{"formula": "GaSb", "sg": "P4/mmm", "experimental value": "GaSb (zincblende, F-43m): formation enthalpy = -44 kJ/mol, or -0.228 eV/atom (298 K)", "xc": "PET-OMat-S (machine-learned potential)", "ΔHf [eV/atom]": 0.12}
{"formula": "Pb3Si", "sg": "R3m", "xc": "optB86b-vdW", "ΔHf [eV/atom]": 0.45}
{"formula": "Mo3V3C4", "sg": "Amm2", "xc": "PBE", "ΔHf [eV/atom]": -0.04}
{"formula": "SnO", "sg": "Pmn21", "experimental value": "SnO (P4/nmm): formation enthalpy = -280.7 kJ/mol (298 K)", "xc": "rev-vdW-DF2", "ΔHf [eV/atom]": -1.37}
{"formula": "GaTlSeTe", "sg": "R3m", "xc": "r2SCAN", "remark": "doubtful: it includes the strain energy of another functional's geometry", "ΔHf [eV/atom]": -0.36}
{"formula": "Ti2PbBaO6", "sg": "P4mm", "xc": "SevenNet-l3i5+D3(BJ) (machine-learned potential)", "ΔHf [eV/atom]": -2.77}
{"formula": "In3GaP4", "sg": "P-43m", "xc": "PBEsol", "ΔHf [eV/atom]": -0.24}
{"formula": "Al8GaInSb10", "sg": "Cm", "xc": "r2SCAN+rVV10", "remark": "doubtful: it includes the strain energy of another functional's geometry", "ΔHf [eV/atom]": -0.21}